Crystal & Space group & System & Functional & Remark & Highest-frequency Γ mode without LO–TO splitting [1/cm] \\
\hline
SrTe & Pm-3m & on the lattice of BaTe & PET-OMAD-S (machine-learned potential) & without LO-TO splitting & 42 \\
Br4Cs3Fr & Cmmm, no. 65 & - & PBEsol+D4+SOC & without LO-TO splitting & 87 \\
Cs2ScInI4Br2 & P-1 & - & r2SCAN meta-GGA & without LO-TO splitting & 234 \\
beta-Ag2CdI4 & I-42m, no. 121 & - & DFT (PBEsol) & without LO-TO splitting & 144 \\
L12 GeMn3 & - & uniaxially strained by -1.2% along [001] & CHGNet 0.3.0 (machine-learned potential) & without LO-TO splitting & 158 \\
LaMgNiSi2 & I-4m2, no. 119 & - & DFT (PBEsol) & without LO-TO splitting & 399 \\
Ge3O4 & P21/c, no. 14 & +1.5% [001] uniaxial strain, lateral dimensions fixed & rVV10 & without LO-TO splitting & 700 \\
AuZn5 & P-62m, no. 189 & -0.5% (0001) biaxial strain & r2SCAN meta-GGA & without LO-TO splitting & 205 \\